Calculated properties

Mg2CdSe3 [Cc], temperature: 300; Boltzmann equation in PET-MAD, on a structure that the potential relaxed and DFT didn't; directionally averaged lattice contribution to the thermal conductivity at 300 K (MLFF + BTE): 5.92 W/(m K); largest eigenvalue of the κ_l tensor at 300 K (MLIP + BTE): 6.60 W/(m K); smallest principal value of the MLIP-based BTE lattice thermal conductivity tensor at 300 K: 4.97 W/(m K); κ_L,max/κ_L,min at 300 K (MLIP, BTE): 1.33; orientation-averaged phonon thermal conductivity at 300 K excluding phonon-isotope scattering (BTE with MLIP force constants): 6.16 W/(m K); average fractional linewidth Γ/ω at T = 300 K from the phonon BTE with an ML potential: 0.90 %
PbSnTe2 [R-3m]; HSE; calculated band gap: 0.72 eV
RbTbO2 [R-3m]; r2SCANh; optical dielectric constant: 3.38; lowest optical phonon frequency at Γ: 69 cm^-1; max. Gamma-point phonon frequency (incl. LO/TO splitting): 508 cm^-1
TiV4W [F-43m]; r²SCAN; net spin moment: 0.00 μB per atom
MnNiAl2 [P4/mmm], (102) surface; r²SCAN; E_surf: 1.66 J/m2
MgHg12 [Im-3]; Meep, on r2SCAN; extinction ratio of the wire-grid polariser at a wavelength of 248 nm: 9.1 dB; 248 nm transmittance as a wire-grid polarizer: 39 %
Sr4N2Cl5 [Immm], (121) surface; r2SCAN+rVV10; E_surf: 0.41 J/m2
BaCu4As2 [R-3m]; r2SCAN+rVV10; ρ_calc: 7.30 g/cm^3; ΔE vs. competing phases: 47 meV atom⁻¹; E_coh: 3.96 eV atom⁻¹; total DOS at the Fermi energy: 0.24 per eV per atom
LuP3O9 [Cc]; HSE; calculated E_g^dir: 7.66 eV; calculated band gap with SOC: 7.64 eV
Rh7Sn [P4/mmm]; the Boltzmann equation for a metal (r2SCAN, scaled by Ziman's formula, with PBEsol's spin-orbit correction); phonon-limited resistivity at 77 K from the Ziman formula (r2SCAN, including any spin-orbit correction): 3.60 uOhm cm
YSiH [Cmcm]; Boltzmann equation in r2SCAN (remark: without scattering by electrons; metallic, and in good metals electrons carry most of the heat; the lattice part leaves out scattering by electrons, so may be too high); ratio of maximum to minimum directional lattice thermal conductivity at 300 K from the Boltzmann transport equation with the r2SCAN functional: 1.98; lattice thermal conductivity along the least conductive direction at 300 K (r2SCAN): 10.85 W/(m K); r2SCAN BTE lattice thermal conductivity at 300 K, averaged over x, y and z: 16.24 W/(m K)
MgCd2S3 [Cmc21]; HSE06 with spin-orbit coupling where it matters, averaged at 300 K, over all directions; average effective mass of holes with the HSE06 hybrid functional: 1.52 m_e
TlTiSbO6 [P312], (10-11) surface; r2SCAN+U+rVV10 (remark: may be polar); E_surf: 1.16 J/m2
Hf2ZrCo2Si3 [Cmcm]; r²SCAN; maximum on-site magnetic moment: 0.71 Bohr magnetons; μ_0M_s: 0.14 T; Fermi-level spin polarization magnitude: 34 %; energy of the lowest non-ferromagnetic order relative to the ferromagnetic state: 5 meV per magnetic atom
PrPtIn [P-62m]; r²SCAN; mean atomic volume: 23.4 Å³/atom
Ta3Al2C [P4132]; r²SCAN; r2SCAN resistivity of a square wire of width 8 nm at 300 K: 119.8 uOhm cm
wolframite NiWO4; r2SCAN+U (remark: without scattering by spins); lattice thermal conductivity along the a axis at 300 K from the Boltzmann transport equation with r2SCAN+U: 8.42 W/(m K); lattice thermal conductivity along the b axis at 300 K (BTE, r2SCAN+U): 6.89 W/(m K); c-axis lattice thermal conductivity at 300 K from the Boltzmann transport equation with r2SCAN+U: 12.37 W/(m K); largest eigenvalue of κ_lat (r2SCAN+U, phonon BTE, T = 300 K): 12.37 W/(m K); r2SCAN+U BTE mean phonon thermal conductivity at 300 K neglecting phonon-isotope scattering: 9.31 W/(m K)
Ca3Co4Ge4 [I-43m]; r²SCAN; maximum on-site magnetic moment: 1.04 Bohr magnetons; μ_0M_s: 0.00 T; Fermi-level spin polarization magnitude: 0.00 %; energy of the lowest non-ferromagnetic order relative to the ferromagnetic state: -29 meV per magnetic atom
Sr2Cu2In [Immm], (011) surface; r²SCAN; vacuum work function: 2.23 eV
VP2O6 [C2/c]; r2SCAN+U; mean atomic volume: 11.7 Å³/atom
GdCo12B6 [R-3m]; r²SCAN; rigidity modulus: 120 GPa; modulus of elasticity: 303 GPa
BiSb7Te12 [C2/m]; HSE; calculated band gap: 0.48 eV
Ca2Au3In5 [Cmc21], (150) surface; r2SCAN+rVV10; E_surf: 1.04 J/m2
Ba3Ta2O8 [I41/a], (100) surface; r²SCAN; E_surf: 0.66 J/m2